{"formula": "clean Ru(0001) surface", "case": "reaction SiMe2(tBu)(NMe2) → C8H20NSi* + H* (by C-H scission; SiMe2(tBu)(NMe2) = (tert-butyl)(dimethylamino)dimethylsilane), 1.01 nm² of surface per supercell", "xc": "r2SCAN+rVV10", "partial charge of the reacting Ru atom at the transition state from Bader analysis [e]": 0.06, "partial charge of the reacting C atom at the transition state from Bader analysis [e]": -0.95, "partial charge of the reacting H atom at the transition state from Bader analysis [e]": -0.01}